1. 2H-aluminum nitride, Ca-C pair (Ca_Al–C_N), charge +1, spin 1/2, about Cs symmetry, nucleus: Al with 4 N at 1.85 to 1.91 Å, 1.91 Å from the atom with the most spin, mean of 2 alike: PBEsol on HSE06 geometries (remark: this charge is never the stable one; the sign means little, as η is near 1) aluminum-27 nuclear quadrupole coupling eQV_zz/h 4.89 MHz
2. alpha-alumina (No. 167), Zn-N pair (Zn_Al–N_O), charge -1, spin 1/2, about C1 symmetry, nucleus: Al with 5 O at 1.89 to 1.95 Å and 1 N at 1.94 Å, 1.94 Å from the atom with the most spin: HSE06 hybrid DFT aluminum-27 nuclear quadrupole coupling eQV_zz/h -5.44 MHz, EFG asymmetry parameter η 0.37, Voronoi spin population of the atom -0.001 electrons, N_s↑ − N_s↓ in the atom's PAW sphere -0.002 electrons, local p-channel spin population (PAW-sphere projection) -0.003 electrons